According to DFT-r2SCAN, U2Co3Si (space group P63/mmc) has an average Bader volume of U of 17.8 Å3, an average Bader volume of Co of 12.0 Å3 and an average Bader volume of Si of 12.7 Å3.
At the r²SCAN+rVV10 level, Tl3SbCl6 (space group P21/c) shows a calculated energy band gap of 2.45 eV.
At the r²SCAN+U level, TlCoScF6 (space group C2/m) shows an effective hole mass parallel to b of 4.5 m0.
At the DFT-r2SCAN level, WAl3 (space group C2/m) shows a partial DOS of W 5d states at E_F per eV and W atom of 0.059 and a partial DOS of Al 3p states at E_F per eV and Al atom of 0.022.
At the r²SCAN shifted to the HSE06 gap level, SrCa2CuF8 (space group P-1) shows a 589 nm refractive index along an indicatrix axis inclined at 42° to b of 1.43, a refractive index (589 nm, 36° from c) of 1.46 and a refractive index at 589 nm in a direction 48° from the a axis of 1.47.
According to DFT-r2SCAN, Ti4Nb3Al (space group P4/mmm) has a d ln M/d ln V of 4.26 and a bulk modulus of 120 GPa.
According to r²SCAN+rVV10, Pb2TeBr2 (space group P-3m1) has an energy above the ground-state hull of 38 meV/atom, a cohesion energy of 3.13 eV per atom, a density ρ of 6.71 g/cc and a formation energy per atom including spin-orbit coupling of -0.695 eV per atom.
At the DFT-r2SCAN level, Ba8Hf3Sb4O24 (space group I4/mmm) shows a r2SCAN band gap without spin-orbit coupling of 4.16 eV.
According to DFT-r2SCAN, La6Cu5Al (space group Cmmm) has an abs. cross section per particle volume (small sphere in water, 400–700 nm) of 20 μm²/μm³ and an abs. cross section per particle volume (small sphere in water, 700–1350 nm) of 6.1 μm²/μm³.
At the DFT-r2SCAN level, Sc6Fe2Au (space group Immm) shows an E_form of -0.21 eV per atom.
At the r²SCAN+rVV10 level, In2Sn3Cl8 (space group C2/m) shows an average Bader charge of In of 0.82 e, an average Bader charge of Sn of 1.31 e and an average Bader charge of Cl of -0.70 e.
At the DFT-HSE06 level, BaFeSn2F8 (space group P-1) shows a calculated smallest direct gap of 3.45 eV and a calculated E_g^SOC of 3.41 eV.
At the DFT-r2SCAN level, Sc8Ni2In (space group C2/m) shows a net magnetization of 0.15 T and an electron spin polarisation at ε_F of 49 %.
At the DFT-r2SCAN level, ScMgRh4Ga2 (space group P4/mmm) shows a shear modulus μ of 88.8 GPa, a Young's modulus E of 228 GPa, a Poisson ratio (ν) of 0.29, a density ρ of 8.99 g/cc, a bulk modulus of 178 GPa and a universal anisotropy index (5G_V/G_R + K_V/K_R − 6) of 0.01.
At the DFT-r2SCAN level, K4BaGe3O9 (space group C2) shows a band gap pressure coefficient of 71.0 meV/GPa, a calculated band-gap deformation potential dE_g/d ln V of -3.55 eV, a calculated logarithmic volume derivative of the minimum direct bandgap of -3.97 eV and a bulk modulus of 50.0 GPa.
At the DFT-r2SCAN level, Y2O2(CO3) (space group Ama2) shows a shear modulus μ of 56.2 GPa, a Young's modulus E of 149 GPa, a Poisson ratio (ν) of 0.32, a density ρ of 4.62 g/cc, a bulk modulus of 137 GPa and a universal anisotropy index (5G_V/G_R + K_V/K_R − 6) of 0.67.
According to r²SCAN + spin-orbit coupling, OsOF4 (space group P212121) has a hole-band spin splitting of 14 meV, a valence-band spin-splitting coefficient α of 0.07 eV Å, a magnitude of the conduction-band spin splitting of 15 meV and a spin-splitting coefficient α_CB of 0.07 eV Å.
At the r²SCAN+rVV10 level, Rb2PuO2Br4 (space group C2/m) shows an atomic volume of 29.9 Å3/atom.
At the DFT-r2SCAN level, Pd2AgAl8 (space group C2/m) shows an atomic volume of 16.0 Å3/atom.
According to DFT-r2SCAN, Cu2(CH4N2S)(CN)2 (space group P21) has a 46 component of the elastic stiffness tensor in Voigt notation of -1.4 GPa.
At the DFT-r2SCAN level, TaCrMnGa (space group F-43m) shows an average Bader charge of Ta of 0.45 e, an average Bader charge of Cr of 0.20 e, an average Bader charge of Mn of -0.32 e and an average Bader charge of Ga of -0.33 e.
At the DFT-r2SCAN level, fluoborite (Mg3(BO3)F3) shows a band gap pressure coefficient of 67.1 meV/GPa, a calculated band-gap deformation potential dE_g/d ln V of -7.81 eV, a calculated logarithmic volume derivative of the minimum direct bandgap of -7.93 eV and a bulk modulus of 116 GPa.
According to DFT-r2SCAN, V2Ni2Ga (space group Cmmm) has a plasma frequency of 3.31 eV, a Fermi velocity v_F (rms) of 2.82 ×10⁵ m/s, an electrical resistivity times electron MFP of 14.0 ×10⁻¹⁶ Ω m², an ω_p,min of 2.21 eV, a maximum Drude plasma frequency of 4.07 eV and a best-axis ρλ of 9.92 ×10⁻¹⁶ Ω m².
At the r²SCAN+rVV10 level, Nb2WTe6 (space group C2/m) shows an atomic volume of 26.9 Å3/atom.